Computed values

With r2SCAN+rVV10, we obtain for monoclinic Dy₂SmRb₃Se₆ (space group C2/m, monoclinic) an effective electron mass in the b direction of 0.46 m₀, an effective electron mass in the a direction of 0.46 m₀ and an out-of-plane (⊥ ab) electron effective mass m* of 0.69 m₀. Calculations on K2CaMgAs2 (space group P-4m2) with r2SCAN+rVV10 yield an energy above the hull (EAH) of 15 meV/atom, a cohesion energy of 2.93 eV/atom and a density of 2.76 g/cm3. With DFT-r2SCAN, we obtain for orthorhombic Au₃CaSb₂ (space group Immm, orthorhombic) a shortest Au–Sb distance of 2.67 angstrom and a shortest Ca–Au distance of 3.01 angstrom. Calculations on WFePt2 (space group P4/mmm) with DFT-r2SCAN yield a magnetic moment per atom of 0.00 Bohr magnetons per atom. With r2SCAN+U, we obtain for cubic ZrNiF₆ (space group Fm-3m, cubic) a volume of 16.1 Å³ per atom. With DFT-r2SCAN, we obtain for orthorhombic AuPdYCa (space group Amm2, orthorhombic) a K_0 of 71 GPa. With DFT-r2SCAN, we obtain for YRhCu4 (space group F-43m) a CIELAB lightness of 82, an a* value of -8, a CIELAB yellow-blue coordinate b* of 4 and a chroma (C*_ab) of 9. Calculations on monoclinic ZrCr₂Sr₃O₉ (space group C2, monoclinic) with r2SCAN+U yield an elastic modulus c11 of 324 GPa, an elastic modulus c12 of 103 GPa, an elastic modulus c13 of 109 GPa, an elastic modulus c22 of 310 GPa, an elastic modulus c23 of 105 GPa and an elastic modulus c33 of 305 GPa.